Simulation summary

HSE06 hybrid DFT gives Ba4NI4Br [I222] a calculated band-gap energy of 2.86 eV.
r2SCAN meta-GGA gives RuOsB2 [Imm2] a calculated band-gap energy of 0.00 eV.
HSE06 hybrid DFT predicts that CsNaCd2S3 [R3m] has a calculated band-gap energy of 2.14 eV.
HSE06 hybrid DFT predicts that HfTi2N3Cl3 [Aea2] has a calculated band-gap energy of 1.96 eV.
r2SCAN meta-GGA gives GdMgTl [P6_3mc] a calculated band-gap energy of 0.00 eV.
HSEsol gives Cs2LuO2F [Cmcm] a calculated band-gap energy of 4.06 eV.
r2SCAN+rVV10 predicts that Ta5VSe3 [Pmmn] (spin-unpolarized) has a calculated band-gap energy of 0.00 eV.
HSE06 hybrid DFT predicts that Li3SbS4 [Pmn21] has a calculated band-gap energy of 3.34 eV.
DFT (PBE) gives DyPdGe2 [Immm] (remark: 4f levels left out) a calculated band-gap energy of 0.00 eV.
HSEsol predicts that MgCdPN3 [Cc] has a calculated band-gap energy of 3.08 eV.
DD-r2SCANH with spin-orbit coupling predicts that sodium tetrafluoroaurate (NaAuF4) [P4/mcc] has a calculated band-gap energy of 6.55 eV.
HSE06 with spin-orbit coupling gives mercury indium sulfide (HgIn2S4) [Fd-3m] a calculated band-gap energy of 1.49 eV. Experiment gives it a band gap of 2.0 eV (spinel, 300 K, direct, optical).
HSE06 hybrid DFT gives (PF3)(P2O2F4) [P1] a calculated band-gap energy of 6.90 eV.
HSE06 hybrid DFT gives LaAuO3 [Ama2] a calculated band-gap energy of 3.57 eV.
r2SCAN meta-GGA predicts that ScBeAl2 [Cmcm] has a calculated band-gap energy of 0.00 eV.
r2SCANh gives Sc3AlO6 [R3] a calculated band-gap energy of 5.91 eV.